DFT results

Formula; Symmetry; System; Theory; Remark; Largest on-site spin moment [μ_B]
Rb5NaO2Te; P4/mmm; As substituting for Te, 1 in 4; r2SCAN; doubtful; 0.743
rhombohedral Ba6Ni5O15; R32; -; SCAN+rVV10; -; 1.647
KCrS2; P-3m1; (11-20) surface, 5.4 Å film; HSEsol; -; 3.184
K2VCl3F; Immm; -; HSE06; not the ground state; 2.404
thortveitite-type manganese(II) pyroarsenate(110); -; 5.2 Å thick film; LDA; not the ground state; 4.747
rhombohedral Cr4SbSe8; R-3m; -; HSE06; -; 3.269
EuHBr; P4/nmm; -; PBEsol; -; 6.721
rhombohedral MgMn2F6(0001); R-3; 15.2 Å thick film; r²SCAN+rVV10; -; 4.404
rhombohedral La2NiTiO6(11-20); R-3; 11.1 Å thick film; PBEsol; not the ground state; 1.524
monoclinic MoMnF5; C2/c; -; PBEsol; -; 4.491
tetragonal Fr2MoOCl5(100); I4mm; 3.6 Å thick film; HSE06; -; 0.485
monoclinic H2CuSe2O6; P21/c; point defect Ag_Cu, sublattice concentration 1/4; r²SCAN+rVV10; not the ground state; 0.703
6R-tantalum(IV) sulfide; -; vanadium at the Ta position (site 2 of 2), sublattice concentration 1/8; HSE12s; -; 1.971
NiGeO3; R-3; (0001) surface, 13.6 Å film; HSE06; -; 1.745
trigonal KFeMo2O8(10-10); P-3m1; 14.8 Å thick film; r²SCAN+rVV10; -; 4.084
inverse spinel copper(II) gallate; Imma; -; PBEsol; -; 0.627
La3NdS4F4; I4mm; -; HSE12s; -; 2.859
BaYMnS4; P21/m; -; HSE03; -; 3.654
hexagonal Pt2Ni3Cu5; P-6m2; point defect Au_Pt, 25% Au-doped; HISS; -; 1.262
orthorhombic chromium diarsenide (CrAs2); Pnn2; -; PBEsol; -; 2.106
Rb3CrH6; Fm-3m; (110) surface, 9.3 Å film; HSE06; -; 2.431
Rb2ZrCl4Br2; C2/m; In substituting for Zr, 1 in 4; r2SCAN; -; 0.138
monoclinic KCr5Se8; C2/m; neutral point defect Vac_Cr (site 3 of 3), supercell size: 28 atoms; HSE06; doubtful: a reported test of magnetic order or of stability may not show what is said of it; 3.157
monoclinic Cs4RhO4(010); C2/m; 13.2 Å thick film; LDA; -; 1.373